NbTaN₂ [Imm2, No. 44] | DFT-LDA | shear modulus (Hill average): 268.4 GPa | Young's modulus (Hill average): 647.2 GPa | Poisson's ratio (Hill average): 0.206 | longitudinal speed of sound in a polycrystal: 7.793 km/s | transverse speed of sound in a polycrystal: 4.744 km/s
Ru₅Nb₃WTi [Pm, No. 6] | r2SCAN meta-GGA | volume: 15.3 Å³/atom
ZnCdP₂S₆ [C2, No. 5] | PET-OMat-S+D3(BJ) (machine-learned potential) | volume: 20.6 Å³/atom
AlSc₂P₃ [P6̄m2, No. 187] | DFT-LDA | density of states within about 0.2 eV of the Fermi level: 0.194 states/eV per atom
Mg₂STe [P3m1, No. 156] | PET-OMat-S (machine-learned potential) | volume: 28.3 Å³/atom
GaAuO₂ [P3m1, No. 156], lattice fixed to that of AgGaO₂ | DFT-LDA | mean Fermi velocity: 1.317 10⁵ m/s
Ni5Au2 [C2/m] | DFT (PBEsol) | density of states within about 0.2 eV of the Fermi level: 1.773 states/eV per atom | spin polarisation near the Fermi level: -78.47 % | largest spin moment on one atom: 0.564 μB
Zn₂Sc₂CP₂ [P6̄m2, No. 187], biaxial ε∥ = -3.6%, (0001) plane | PW91 | density of states at the Fermi level: 0.184 states/eV per atom
GaInO₃ [R3̄, No. 148] | DFT (PBE) | calculated band gap: 1.54 eV [expt.: GaInO3 (β-Ga2O3 type, C2/m): band gap 3.3 eV (approximate)]
NbTaLu₂O₈ [C2, No. 5] | DFT (PBE) | formation energy: -3.26 eV/atom
SnGe₃Se₄ [Pm, No. 6] | rev-vdW-DF2 | formation energy: -0.30 eV/atom
Sc₂YN₃ [P2/m, No. 10] | DFT-LDA (remark: doubtful: it includes the strain energy of another functional's geometry) | formation energy: -2.18 eV/atom